DFT results

Within r²SCAN+rVV10//rev-vdW-DF2, N2_ad → 2 N_ad on Mo(110) with a preadsorbed O layer of 10.7 atoms nm⁻² (periodic surface cell of 1.12 square nanometres) (remark: the same calculation in rev-vdW-DF2 missed its lab check on clean surfaces' barriers; the layer rearranges into a higher form than its reference, and a lower one may exist; the layer has a lower arrangement that the search missed; the barrier may be far too high, as the path may not begin at the reactant's lowest pose) is found to have a reverse reaction barrier with respect to separately adsorbed products of 3.93 eV.

An O vacancy (charge +1; the missing O was bonded to 1 In, 2 Ga and 1 Zn; nearest metals Ga at 1.8 Å, In at 1.9 Å, Ga at 2.1 Å, Zn at 2.5 Å and Zn at 3.5 Å) in amorphous In-Ga-Zn-O (In:Ga:Zn = 1:2:1) was studied in LAK on r²SCAN geometries (remark: not checked against measurements; a learned potential made the glass; this form is never the stable one in HSE06), where its square root of the second central moment of the full EPR spectrum due to In, Ga and H hyperfine interactions equals 121.2 mT, its standard deviation of the full EPR spectrum due to In, Ga and H hyperfine splittings excluding the largest-contributing nucleus equals 41.0 mT and its spin-density participation ratio normalised to a cell of about 170 atoms equals 0.051.